DFT results

formula & space group & system & theory & remark & defect formation energy [eV] \\
\hline
SrLaPSe & R3m, rhombohedral & La$_{Sr}^{×}$, 28-site supercell, all Δμ = 0 relative to the elemental phases & DFT-HSE06 & doubtful: it includes the strain energy of another functional's geometry & -0.4 \\
Ti$_6$AlAs$_2$ & P31m, trigonal & V$_{Ti}^{×}$ (11-fold site), 27-site supercell, all Δμ = 0 relative to the elemental phases & r2SCAN-L & doubtful: it includes the strain energy of another functional's geometry & 1.0 \\
HgZn7S8 & Cm & neutral Zn vacancy (site 4 of 7), 32-atom cell, from the pure elements & MACE-MPA-0 (machine-learned potential) & - & 3.5 \\
Ga$_2$Al$_2$P$_3$As & Cmm2, orthorhombic & P$_{As}^{×}$, 32-site supercell, all Δμ = 0 relative to the elemental phases & DFT-r2SCAN & - & -0.2 \\
ordered Sn$_{0.125}$Ge$_{0.125}$Si$_{0.75}$ & P3m1, trigonal & Ge$_{i}^{×}$, 32-site supercell, all Δμ = 0 relative to the elemental phases & DFT-PBEsol & - & 2.8 \\
Nb5WC3N3 & P3m1 & neutral C vacancy (site 1 of 3), 48-atom cell, from the pure elements & r2SCAN+SOC & - & 1.3 \\
MgTl$_2$SnTe$_4$ & I-42m, tetragonal & V$_{Sn}^{×}$, 32-site supercell, all Δμ = 0 relative to the elemental phases & DFT-PBEsol & - & 2.2 \\
Sc$_2$GaAl$_3$N$_6$ & P3m1, trigonal & V$_{Sc}^{×}$ (site 1 of 2), 48-site supercell, all Δμ = 0 relative to the elemental phases & optB86b-vdW & doubtful: it includes the strain energy of another functional's geometry & 8.7 \\
Ga$_3$N$_2$As & P6$_3$mc, hexagonal & V$_{Ga}^{×}$ (next to 3 N), 48-site supercell, all Δμ = 0 relative to the elemental phases & optB86b-vdW & doubtful: it includes the strain energy of another functional's geometry & 1.1 \\
Mn3FeSi4 & R3 & neutral Fe vacancy, 32-atom cell, from the pure elements & DFT-PBEsol & - & 1.9 \\
K$_2$NbSnO$_6$ & Fm-3m, cubic & V$_{Sn}^{×}$, 40-site supercell, all Δμ = 0 relative to the elemental phases & PET-MAD-S 1.6 (machine-learned potential) & - & 9.0 \\
W$_3$VS$_5$Se$_3$ & P3m1, trigonal & Vac$_{W}^{×}$ (site 2 of 3), 36-site supercell, all Δμ = 0 relative to the elemental phases & rVV10 & - & 4.9 \\
BaAlBO$_3$F$_2$ & P6$_3$/m, hexagonal & V$_{O}^{×}$, 48-site supercell, all Δμ = 0 relative to the elemental phases & r2SCAN+rVV10 & - & 6.6 \\
Nb$_{10}$Sn$_7$ & P-31m, trigonal & Nb$_{i}^{×}$, Sn-rich environment, 34 atoms per supercell & DFT-r2SCAN & - & 0.5 \\
RbLiCdS$_2$ & I-4m2, tetragonal & Li$_{Cd}^{×}$, 25-site supercell, all Δμ = 0 relative to the elemental phases & MACE-MPA-0 (machine-learned potential) & - & -0.7 \\
kotulskite (palladium monotelluride) & P6$_3$/mmc, hexagonal & Pd$_{i}^{×}$, Te-rich environment, 32 atoms per supercell & SevenNet-l3i5 (machine-learned potential) & - & 1.1 \\
TaPt$_2$SSe$_5$ & P3m1, trigonal & V$_{Pt}^{×}$ (next to 3 S and 3 Se), 36-site supercell, all Δμ = 0 relative to the elemental phases & rev-vdW-DF2 & doubtful: it includes the strain energy of another functional's geometry & 3.3 \\
Ti$_6$TaAlC$_4$ & P-6m2, hexagonal & V$_{C}^{×}$ (site 2 of 2), 48-site supercell, all Δμ = 0 relative to the elemental phases & DFT-PBEsol & - & 2.1 \\
Ti$_4$AgCu$_3$Al$_4$ & Amm2, orthorhombic & V$_{Ti}^{×}$ (next to 2 Ag, 7 Al, 3 Cu and 4 Ti), 36-site supercell, all Δμ = 0 relative to the elemental phases & SCAN+rVV10 & doubtful: it includes the strain energy of another functional's geometry & 2.9 \\
TiTaMoRu & F-43m, cubic & Ta$_{Ti}^{×}$, 32-site supercell, all Δμ = 0 relative to the elemental phases & DFT-HSE06 & doubtful: it includes the strain energy of another functional's geometry & -0.2 \\
Ag$_7$Cu & Fm-3m, cubic & N$_{i}^{×}$, 32-site supercell, all Δμ = 0 relative to the elemental phases & PET-MAD-S 1.6 (machine-learned potential) & - & 2.4 \\
Hf$_4$IrCo$_3$ & R-3m, rhombohedral & Co$_{Ir}^{×}$, 32-site supercell, all Δμ = 0 relative to the elemental phases & BEEF-vdW & doubtful: it includes the strain energy of another functional's geometry & 1.2 \\
Mg$_4$RhAu$_2$Ag & R-3m, rhombohedral & V$_{Mg}^{×}$ (next to 1 Ag, 4 Au, 6 Mg and 3 Rh), 32-site supercell, all Δμ = 0 relative to the elemental phases & BEEF-vdW & doubtful: it includes the strain energy of another functional's geometry & 1.3 \\
CsLaTe$_2$ & P6$_3$/mmc, hexagonal & Te$_{i}^{×}$, 32-site supercell, all Δμ = 0 relative to the elemental phases & r2SCAN+D4 & - & 1.2 \\
Sc$_3$IrGa$_5$ & P31m, trigonal & V$_{Ga}^{×}$ (9-fold site), 27-site supercell, all Δμ = 0 relative to the elemental phases & DFT-PBEsol & - & 2.1 \\
hexagonal MnFeP & P-62m, hexagonal & V$_{P}^{×}$ (next to 3 Fe and 6 Mn), 27-site supercell, all Δμ = 0 relative to the elemental phases & vdW-DF-C09 & doubtful: it includes the strain energy of another functional's geometry & 3.8 \\
Ca$_2$YCu$_9$ & C2/m, monoclinic & V$_{Cu}^{×}$ (site 2 of 3), 36-site supercell, all Δμ = 0 relative to the elemental phases & rev-vdW-DF2 & doubtful: it includes the strain energy of another functional's geometry & 1.0 \\
In$_5$GaAs$_3$Sb$_3$ & Cm, monoclinic & Ga$_{i}^{×}$, 36-site supercell, all Δμ = 0 relative to the elemental phases & MACE-MPA-0 (machine-learned potential) & - & 0.9 \\
Ir$_2$Rh & P4/mmm, tetragonal & Ir$_{Rh}^{×}$, Ir-rich environment, 54 atoms per supercell & DFT-HSE06 & doubtful: it includes the strain energy of another functional's geometry & -0.1 \\
Sc3PdAg3O8 & C2/m & neutral Ag vacancy (site 2 of 2), 30-atom cell, from the pure elements & r2SCAN+D3(BJ) & - & 1.7 \\
Ba4Se2IBr & P2/m & neutral H interstitial, 32-atom cell, from the pure elements & PET-OMAD-S (machine-learned potential) & - & -0.5 \\
Cd8SSeTe6 & R3m & neutral S-on-Te antisite (site 3 of 6), 48-atom cell, from the pure elements & DFT-PBEsol & - & -0.4 \\